Simulation summary

* ScInN2 [C2/m], +0.5% biaxial strain in the (001) plane: LDA electron effective mass 0.44 m0
* trigonal In2BiLaO6 [#164]: PBEsol electron effective mass 0.58 m0
* tetragonal Cd2TeSe [#115], -3.6% equibiaxial strain in (110): PBEsol electron effective mass 0.04 m0
* K2NiF4-type ZrSr2O4, at 4 GPa: rVV10 (remark: doubtful) electron effective mass 0.52 m0